DFT results

LiNbO3-type ZnTiO3 [R3c, rhombohedral], Re(Ti) defect, 1 in 8 / r²SCAN / lattice constant a: 5.100 Å / lattice constant c: 13.74 Å / mean distance from the doped site to its 3 nearest neighbours: 1.992 Å / change in volume per atom: 0.593 %
hexagonal Hf3Ti2Pt3 [P63/mcm, hexagonal] / r²SCAN / lattice constant a: 8.043 Å / lattice constant c: 5.114 Å
orthorhombic Ca2TiPt3Si4 [C222, orthorhombic], Co(Pt) defect (4-fold site), 1 in 9 / r²SCAN / lattice constant a: 5.774 Å / lattice constant b: 5.782 Å / lattice constant c: 10.53 Å / mean distance from the doped site to its 4 nearest neighbours: 2.439 Å / change in volume per atom: -0.916 %
monoclinic HgZn6S5Se2 [Cm, monoclinic], As(S) defect (site 1 of 5), 1 in 15 / r²SCAN / lattice constant a: 6.746 Å / lattice constant b: 3.895 Å / lattice constant c: 22.86 Å / mean distance from the doped site to its 4 nearest neighbours: 2.384 Å / change in volume per atom: 0.492 %
rhombohedral Ba8Pd3Cu [R-3m, rhombohedral] / r²SCAN / lattice constant a: 9.266 Å / lattice constant c: 22.75 Å
hexagonal Y8Ni [P-62m, hexagonal] / r²SCAN / lattice constant a: 9.180 Å / lattice constant c: 3.681 Å
C40 CrSi2 [P6222], Au substituting for Cr, 1 in 9 / r²SCAN / lattice constant a: 4.411 Å / lattice constant c: 6.432 Å / mean distance from the doped site to its 10 nearest neighbours: 2.624 Å / change in volume per atom: 4.453 %
YSeO3F [P21/m], As substituting for O (3-fold site), 8.33% As / r²SCAN / lattice constant a: 4.369 Å / lattice constant b: 7.048 Å / lattice constant c: 6.562 Å / mean distance from the doped site to its nearest neighbour: 2.371 Å / change in volume per atom: 0.445 %
orthorhombic Al4PAs3 [Amm2, orthorhombic], Te(P) defect, 1 in 4 / r²SCAN / lattice constant a: 4.028 Å / lattice constant b: 7.998 Å / lattice constant c: 11.26 Å / mean distance from the doped site to its 4 nearest neighbours: 2.693 Å / change in volume per atom: 1.874 %
orthorhombic AlSe [Cmcm, orthorhombic] / r²SCAN+D3(BJ) / lattice constant a: 3.741 Å / lattice constant b: 6.475 Å / lattice constant c: 16.45 Å / density: 3.533 g/cm³ / mean distance to the nearest neighbour: 2.441 Å / mean distance from Al to its 4 nearest neighbours: 2.474 Å
rhombohedral Ag2Cu4Al [R3m, rhombohedral] / PBEsol / lattice constant a: 2.724 Å / lattice constant c: 44.36 Å
tetragonal ZrRh2Cu [P4/mmm, tetragonal] / r²SCAN / lattice constant a: 4.015 Å / lattice constant c: 3.661 Å
monoclinic Mg3Zn3S4Se2 [Cm, monoclinic], Al(Zn) defect (site 1 of 3), 16.7% Al / r²SCAN / lattice constant a: 14.54 Å / lattice constant b: 4.082 Å / lattice constant c: 9.370 Å / mean distance from the doped site to its 4 nearest neighbours: 2.347 Å / change in volume per atom: 0.911 %
HfVS2Se2, Te(Se) defect (next to 2 Hf and 1 V) in a sheet, 1 in 12 / PBEsol / lattice constant a: 3.461 Å / lattice constant b: 6.004 Å / height between the outermost atoms: 3.365 Å / mean distance from the doped site to its 3 nearest neighbours: 2.828 Å / change in area per atom: 0.415 %
monoclinic CuGaOS [P21/c, monoclinic] / HSE06 / lattice constant a: 8.617 Å / lattice constant b: 5.434 Å / lattice constant c: 5.871 Å / density: 4.389 g/cm³ / mean distance to the nearest neighbour: 2.057 Å / β of the conventional cell: 93.63 °
triclinic In7P2As2Sb3 [P1, triclinic] / r²SCAN / lattice constant a: 4.419 Å / lattice constant b: 9.834 Å / lattice constant c: 10.81 Å